compound, space group, case, functional, result
2H-tungsten(IV) selenide, P6_3/mmc, "(H_{i}–Nb_{W}) defect complex, 2H polytype, at the measured lattice, charge 0, C2v symmetry, local vibrational mode: the 2nd highest of 4", HSE06, harmonic wavenumber 1369 cm-1
zincblende Si0.5Ge0.5, F-43m, "(P_{Ge}–B_{Ge}) defect complex, an ordered alloy, charge 0, Cs symmetry, local vibrational mode: the 3rd highest of 10", r²SCAN, "harmonic wavenumber 565 cm-1; harmonic wavenumber (64-site cell, one k-point) 559 cm-1; harmonic wavenumber (¹⁰B in place of ¹¹B at the defect's B) 587 cm-1; harmonic wavenumber (³⁰Si in place of ²⁸Si at a Si 2.12 Å from the defect's B) 563 cm-1"